crystal & symmetry & system & method & remark & energy of the overall reaction per atom removed [eV] \\
\hline
β-ZrF4(-111) & - & reaction Zr* + 4 F* + 4 SiCl4(g) → Zr vacancy + ZrCl4(g) + 4 SiFCl3(g) at a top Zr atom (originally bonded to 6 F), 1.80 nm² cell & ωB97M-V//r²SCAN+rVV10 & r2SCAN+rVV10 missed its lab check on which materials etch & 1.53 \\
GaF3(01-12) at its fivefold site & - & reaction Ga* + 3 F* + TMEDA(g) → Ga vacancy + GaF3(TMEDA)(g) (TMEDA = tetramethylethylenediamine) at a top Ga atom (originally bonded to 5 F), 2.01 nm² cell & ωB97M-V//r²SCAN+rVV10 & not checked against measurements & 2.28 \\
AlF$_3$ in the amorphous phase & - & reaction Al* + 3 F* + SiI4(g) → Al vacancy + AlF2I(g) + SiFI3(g) at a top Al atom (originally bonded to 5 F), surface unit cell of 1.39 nm² & r²SCAN+rVV10 & this method missed its lab check on which materials etch; one site of one small amorphous model & 4.14 \\
bulk CoCl$_2$ crystal & R-3m & etch reaction CoCl2(s) + H(Me2amd)(g) → CoCl(Me2amd)(g) + HCl(g) (Me2amd = N,N'-dimethylacetamidinate) & rev-vdW-DF2//r²SCAN+rVV10 & only r2SCAN+rVV10 has a lab check's verdict & 1.96 \\
fluorinated ($\bar{1}$11) facet of m-ZrO$_2$ carrying 18.0 F per square nanometre & - & reaction Zr* + 4 F* + 4 SiBr4(g) → Zr vacancy + ZrBr4(g) + 4 SiFBr3(g) at a top Zr atom (originally bonded to already come out onto the surface, 6.4 Å from its site, and has 6 F), for a reconstructed variant of the surface, lateral cell area 1.33 nm² & r²SCAN+rVV10 & this method missed its lab check on which materials etch; the surface has many rebuilt forms, and lower ones may exist; the surface is metastable, as it has a lower form & 1.03 \\
fluorinated (0001)-oriented alpha-phase Al$_2$O$_3$, fluorine areal density 10.2×10¹⁴ cm⁻² & - & reaction Al* + 3 F* + PMe3(g) → Al vacancy + AlF3(PMe3)(g) at a top Al atom (originally bonded to 3 F and 3 O), for a reconstructed variant of the surface, lateral cell area 1.37 nm² & ωB97M-V//r²SCAN+rVV10 & not checked against measurements; the starting site has a lower form; the surface has many rebuilt forms, and lower ones may exist & 3.05 \\
NiCl$_2$ (10$\bar{1}$4) surface & - & reaction Ni* + 2 Cl* + PEt3(g) → Ni vacancy + NiCl2(PEt3)(g) at a top Ni atom (originally bonded to 5 Cl), surface unit cell of 1.44 nm² & HSE06-D3(BJ)//r²SCAN+rVV10 & not checked against measurements; a structure isn't fully relaxed; another spin state is close in energy & 1.77 \\
HfF$_4$ in the amorphous phase & - & reaction Hf* + 4 F* + 2 SiI4(g) → Hf vacancy + HfF2I2(g) + 2 SiFI3(g) at a top Hf atom (originally bonded to 6 F), surface unit cell of 1.39 nm² & ωB97M-V//r²SCAN+rVV10 & r2SCAN+rVV10 missed its lab check on which materials etch; one site of one small amorphous model & 2.56 \\
ScF$_3$ (100) facet at its site of sixfold coordination & - & reaction Sc* + 3 F* + 2 SiI4(g) → Sc vacancy + ScFI2(g) + 2 SiFI3(g) at a top Sc atom (originally bonded to 6 F), surface unit cell of 1.62 nm² & rev-vdW-DF2//r²SCAN+rVV10 & r2SCAN+rVV10 missed its lab check on which materials etch; includes a rearrangement of the surface; the vacancy's form may be peculiar to r2SCAN+rVV10 & 3.87 \\
MgCl$_2$ (10$\bar{1}$4) surface & - & reaction Mg* + 2 Cl* + NH3(g) → Mg vacancy + MgCl2(NH3)(g) at a top Mg atom (originally bonded to 5 Cl), surface unit cell of 1.56 nm² & ωB97M-V//r²SCAN+rVV10 & not checked against measurements & 2.12 \\
bulk MgF$_2$ crystal & P42/mnm & etch reaction MgF2(s) + 2 H2(g) → MgH2(g) + 2 HF(g) & rev-vdW-DF2//r²SCAN+rVV10 & only r2SCAN+rVV10 has a lab check's verdict & 7.18 \\
bulk ZnCl2 & Pna21 & etch reaction ZnCl2(s) + 2 CH3OH(g) → Zn(OCH3)2(g) + 2 HCl(g) & rev-vdW-DF2//r²SCAN+rVV10 & only r2SCAN+rVV10 has a lab check's verdict & 3.23 \\
LaF$_3$ (0001) surface & - & reaction La* + 3 F* + Hhfac(g) → La vacancy + LaF2(hfac)(g) + HF(g) at a top La atom (originally bonded to 9 F), surface unit cell of 1.33 nm² & r²SCAN+rVV10 & this method missed its lab check on which materials etch & 5.79 \\
fluorinated ZnO(10$\bar{1}$0) in the wurtzite structure, 11.9×10¹⁴ F/cm² & - & reaction Zn* + 2 F* + Al(CH3)3(g) → Zn vacancy + ZnF(CH3)(g) + AlF(CH3)2(g) at a top Zn atom (originally bonded to 4 F and 1 O), surface unit cell of 1.34 nm² & HSE06-D3(BJ)//r²SCAN+rVV10 & r2SCAN+rVV10 missed its lab check on which materials etch; the surface is metastable, as it has a lower form & 1.10 \\
fluorinated rutile SnO$_2$(110) (9.3 F/nm²) & - & reaction Sn* + 4 F* + 2 SiH4(g) → Sn vacancy + SnH2F2(g) + 2 SiH3F(g) at a top Sn atom (originally bonded to 5 O and 1 F), surface unit cell of 1.29 nm² & r²SCAN+rVV10 & this method missed its lab check on which materials etch; sensitive to the slab's thickness & 4.20 \\
LiF (100) surface & - & reaction Li* + F* + 2 CO(g) → Li vacancy + LiF(CO)2(g) at a top Li atom (originally bonded to 5 F), surface unit cell of 1.18 nm² & ωB97M-V//r²SCAN+rVV10 & not checked against measurements & 3.53 \\
surface-fluorinated β-Ga$_2$O$_3$(010), 11.6 F nm⁻² & - & reaction Ga* + 3 F* + 3 HCOOH(g) → Ga vacancy + Ga(HCOO)3(g) + 3 HF(g) at a top Ga atom (originally bonded to 3 F and 2 O), surface unit cell of 1.37 nm² & RPBE//r²SCAN+rVV10 & r2SCAN+rVV10 missed its lab check on which materials etch; the surface is metastable, as it has a lower form & 2.11 \\
bulk SnF$_4$ crystal & I4/mmm & etch reaction SnF4(s) + 2 PMe3(g) → SnF4(PMe3)2(g) & r²SCAN+rVV10 & - & -0.63 \\
amorphous HfO$_2$ surface with an F coverage of 6.7 nm⁻² & - & reaction Hf* + 4 F* + 3 Zn(C2H5)2(g) → Hf vacancy + HfF(C2H5)3(g) + 3 ZnF(C2H5)(g) at a top Hf atom (originally bonded to 5 F and 1 O), surface unit cell of 1.19 nm² & r²SCAN+rVV10 & this method missed its lab check on which materials etch; one patch of a glass that a learned potential made; the surface is metastable, as it has a lower form & 7.83 \\
AlOF in the amorphous phase & - & reaction Al* + 3 F* + HNMe2(g) → Al vacancy + AlF2(NMe2)(g) + HF(g) at a top Al atom (originally bonded to 4 F and 2 O), for a reconstructed variant of the surface, lateral cell area 1.39 nm² & RPBE//r²SCAN+rVV10 & r2SCAN+rVV10 missed its lab check on which materials etch; one site of one small amorphous model & 3.96 \\
Rh (bulk) & Fm-3m & etch reaction Rh(s) + 2 HCl(g) + CO(g) → RhCl2(CO)(g) + H2(g) & RPBE//r²SCAN+rVV10 & only r2SCAN+rVV10 has a lab check's verdict & 0.46 \\
adatom on Ru(0001) & - & reaction Ru* + Hacac(g) → Ru(acac)(g) + 0.5 H2(g) at the added Ru atom (originally bonded to 3 Ru), surface unit cell of 1.57 nm² & r²SCAN+rVV10 & not checked against measurements; another spin state is close in energy & 3.48 \\
ZnF2(110) & - & reaction Zn* + 2 F* + SiCl4(g) → Zn vacancy + ZnFCl(g) + SiFCl3(g) at a top Zn atom (originally bonded to 5 F), 1.65 nm² cell & RPBE//r²SCAN+rVV10 & r2SCAN+rVV10 missed its lab check on which materials etch & 0.74 \\
Mo(110) with an adatom & - & reaction Mo* + 2 Hhfac(g) → Mo(hfac)2(g) + H2(g) at the added Mo atom (originally bonded to 4 Mo), 1.75 nm² cell & RPBE//r²SCAN+rVV10 & not checked against measurements; another spin state is close in energy & 0.58 \\
fluorinated ($\bar{1}$11) facet of m-ZrO$_2$ carrying 18.0 F per square nanometre & - & reaction Zr* + 4 F* + CH4(g) → Zr vacancy + ZrF3(CH3)(g) + HF(g) at a top Zr atom (originally bonded to already come out onto the surface, 6.4 Å from its site, and has 6 F), for a reconstructed variant of the surface, lateral cell area 1.33 nm² & RPBE//r²SCAN+rVV10 & r2SCAN+rVV10 missed its lab check on which materials etch; the surface has many rebuilt forms, and lower ones may exist; the surface is metastable, as it has a lower form & 3.22 \\
YF$_3$ (010) surface & - & reaction Y* + 3 F* + H2(g) → Y vacancy + YHF2(g) + HF(g) at a top Y atom (originally bonded to 8 F), surface unit cell of 1.66 nm² & HSE06-D3(BJ)//r²SCAN+rVV10 & r2SCAN+rVV10 missed its lab check on which materials etch & 8.21 \\
bulk NiF2 & P42/mnm & etch reaction NiF2(s) + 2 CH4(g) → Ni(CH3)2(g) + 2 HF(g) & HSE06-D3(BJ)//r²SCAN+rVV10 & only r2SCAN+rVV10 has a lab check's verdict; another spin state is close in energy & 5.87 \\
β-ZrF4(100) & - & reaction Zr* + 4 F* + 4 CH4(g) → Zr vacancy + Zr(CH3)4(g) + 4 HF(g) at a top Zr atom (originally bonded to 6 F), 1.54 nm² cell & HSE06-D3(BJ)//r²SCAN+rVV10 & r2SCAN+rVV10 missed its lab check on which materials etch & 12.62 \\
Y$_2$O$_3$ (bixbyite), (111) surface, no adsorbates & - & reaction Y* + 3 HCl(g) + TMEDA(g) → Y vacancy holding 3 H + YCl3(TMEDA)(g) (TMEDA = tetramethylethylenediamine) at a top Y atom (originally bonded to 5 O), surface unit cell of 1.94 nm² & rev-vdW-DF2//r²SCAN+rVV10 & not checked against measurements & -2.40 \\
bare bixbyite In2O3(111) & - & reaction In* + 3 HCl(g) + PMe3(g) → In vacancy holding 3 H + InCl3(PMe3)(g) at a top In atom (originally bonded to 5 O), 1.78 nm² cell & HSE06-D3(BJ)//r²SCAN+rVV10 & not checked against measurements; the last uptake includes an O atom's return to its site & -3.06 \\
InF$_3$ (01$\bar{1}$2) surface & - & reaction In* + 3 F* + 2 H2(g) → In vacancy + InH2F(g) + 2 HF(g) at a top In atom (originally bonded to 6 F), surface unit cell of 1.17 nm² & RPBE//r²SCAN+rVV10 & r2SCAN+rVV10 missed its lab check on which materials etch & 3.80 \\